Calculated properties

A two-dimensional (2D) nanosheet of ordered W0.25Mo0.75S0.25Se1.75 (isotropic in-plane strain of +1%) was studied in LAK, where its energy relative to the unstrained cell equals 2.630 meV/atom and its mean in-plane stress, positive in tension equals 1.392 N/m.
Within GGA-PBE, CaSO4 (F-43m) (+0.5% uniaxial strain along [001]) is found to have an energy relative to the unstrained cell of 0.022 meV/atom and a uniaxial stress, positive in tension of 0.052 GPa.